crystal  symmetry  theory  result
Mg2PtTe2I4  P-3m1  r2SCAN  energy separation between the highest and second-highest valence bands at the VBM k-point 0.66 eV; minimum energy separation to the next conduction band for states near the CBM 0.38 eV; minimum splitting between the top two valence bands near the VBM 0.27 eV; average in-plane hole effective mass (r2SCAN) 0.77 m_e
AgScOBr  Pmmn  r²SCAN+rVV10  optical transmission window width above the lowest-energy plasmon 2.06 eV; width of the photon-energy interval showing hyperbolic behaviour 1.73 eV; chroma in the L*a*b* color space 33; CIELAB lightness 43; a* (+ red, − green) 31; CIELAB b* 12
Sn2SiS4  #15  r²SCAN+rVV10, averaged at 300 K  mean hole effective mass m_h* 1.56 m_e
CsBiSb  #12  r²SCAN+rVV10  density ρ 6.20 g/cm^3; decomposition energy (negative if stable) 37 meV per atom; cohesive energy (E_coh) 2.42 eV/atom